First-principles data

crystal  symmetry  functional  remark  mixing energy relative to InGa3TeSe3 and InAl3TeSe3 in the Cm structure [meV atom⁻¹]
InAlGa2TeSe3  Cm  r2SCAN+rVV10  doubtful: it includes the strain energy of another functional's geometry  -4.439